Crystal, Symmetry, System, Functional, Remark, Result, lab value
Mn2Fe7Si3, Cmcm, -, r2SCAN, -, atomic volume 11.7 Å^3/atom, -
Sc3TlB5, P-3m1, -, r2SCAN, -, atomic volume 12.3 Å^3/atom, -
In15BSbAs15, R3m, -, HSEsol, -, total magnetic moment per atom 0.00 μ_B/atom, -
KSc2Hf3B8O2, R-3m, -, r2SCAN, -, shear modulus μ 148 GPa; Young's modulus 353 GPa, -
RuSi14H12, P3, without spin polarization, r2SCAN, -, formation enthalpy 0.07 eV/atom, -
LiPt2Al, Fm-3m, -, r2SCAN, -, formation enthalpy -0.99 eV/atom, -
Cu3ScS3, R-3, interstitial H, "the study of a defect (r2SCAN, against HSE06's band edges)", -, "E_form (mid-gap Fermi level, growth conditions favoring the defect) 2.08 eV", -
ordered Cu3Se1.5S0.5, Cmm2, -, r2SCAN, the magnetic order is undecided, "site magnetic moment (max.) 0.12 μ_B; saturation magnetisation μ_0M_s 0.07 T; modulus of the electron spin polarization P(E_F) 24 %; lowest energy among non-FM spin configurations, referenced to FM 2 meV per magnetic atom", -
CaCdBe(SO4)F4, Pmma, -, r2SCAN, -, atomic volume 13.1 Å^3/atom, -
scheelite-type NaBiMo2O8, I-4, -, r2SCAN+rVV10, -, atomic volume 13.0 Å^3/atom, -
Ti8N7, Fm-3m, -, r2SCAN, -, shear modulus μ 151 GPa; Young's modulus 382 GPa, -
Ba3MgO4, R-3c, -, r2SCAN, -, shear modulus μ 32 GPa; Young's modulus 84 GPa, -
TlTa2S4, P21/m, (001) facet, r2SCAN, -, surface energy 0.14 J m⁻², -
B20 FeSi, -, -, PBEsol, -, total magnetic moment per atom 0.00 μ_B/atom, "FeSi (phase not stated): saturation moment per atom 0.1 μB (5 K, disordered alloy, per Fe atom, magnetisation measurements)"
WIr, P2/m, -, r2SCAN, -, total magnetic moment per atom 0.00 μ_B/atom, -
Y2Zr5N8, C2/m, interstitial He, r2SCAN, -, change in total cell magnetisation on addition of one helium atom 0.00 μ_B, -
PtSe4, P21/c, -, rev-vdW-DF2, -, crystal density 7.58 g/cm³; decomposition energy ΔE_d (compound minus competing phases) 63 meV atom⁻¹; density of states at the Fermi energy 0.22 per eV per atom, -
Ni2PdGe3, Cmmm, -, r2SCAN, -, crystal density 8.14 g/cm³; atomisation energy per atom 4.37 eV/atom; density of states at the Fermi energy 0.317 per eV per atom, -
Y2GeTe4, R-3m, -, r2SCAN+D4, -, crystal density 5.51 g/cm³, -
In5N4, R3m, -, r2SCAN+rVV10, -, shear modulus μ 44 GPa; Young's modulus 117 GPa, -
Co2SiP, P21/m, -, r2SCAN, -, crystal density 6.47 g/cm³; decomposition energy ΔE_d (compound minus competing phases) 17 meV atom⁻¹; atomisation energy per atom 4.88 eV/atom; density of states at the Fermi energy 0.17 per eV per atom, -
CsTa2W7Si18C2N34, Amm2, -, r2SCAN, -, atomic volume 13.5 Å^3/atom, -
Pb2InTe2Br, Cmcm, (010) facet, r2SCAN+rVV10, -, surface energy 0.23 J m⁻², -
Zr15Ag2Hg2Sb, R-3c, -, r2SCAN+rVV10, -, atomic volume 21.4 Å^3/atom, -